DFT results

H/W(110) at a coverage of 21.2 atoms/nm², recoil ejection of WH from the surface, WH with its shared ligands kicked outward normal to the surface, its W bonded to 10 surface W and 3 surface H atoms, its H atoms making 1 bonds to surface W, W 1.21 Å under the uppermost atom, 0.85 nm², 0 K | RPBE on r²SCAN geometries (remark: the same calculation in r2SCAN missed its lab check on differences between elements' cohesive energies) | E_removal (neutral WH to infinite separation, unrelaxed) 10.45 eV
fluorinated (110) surface of rutile SnO2 bearing 9.3 F atoms per nm², reaction Sn(CF3COO)4* → Sn vacancy + Sn(CF3COO)4(g) at a top Sn atom (originally bonded to 5 O and 1 F), simulation cell with a 1.29 nm² cross-section parallel to the surface | RPBE//r²SCAN+rVV10 (remark: not checked against measurements; a state may be metastable; sensitive to the slab's thickness) | E_des of the etch product -0.28 eV